Calculated properties

When the (V_N + Mg_B) complex in hexagonal BN (at the experimental lattice parameters, charge state -2) is calculated with DFT-r2SCAN (remark: such values missed their lab check, which had only other elements), the initial-state E_B(defective) − E_B(pristine) for B 1s, averaged over 2 atoms 1.7 Å from the defect center is -2.29 eV, the initial-state E_B(defective) − E_B(pristine) for B 1s, averaged over 2 atoms 2.7 Å from the defect center is -2.51 eV, the B 1s binding energy shift relative to defect-free bulk in the initial-state approximation (single atom 2.8 Å from the defect centre) is -1.04 eV, the initial-state E_B(defective) − E_B(pristine) for B 1s, averaged over 2 atoms 3.4 Å from the defect center is -2.34 eV, the boron 1s initial-state core-level shift (CLS) in binding energy with respect to the pristine crystal, for the one atom with the lower value among 2 inequivalent types 3.5 Å from the center of the defect is -2.32 eV and the initial-state B 1s core-level binding energy shift relative to the pristine crystal, averaged over 2 atoms at 3.5 Å from the defect center (higher value of 2 inequivalent site types at that distance) is -0.81 eV.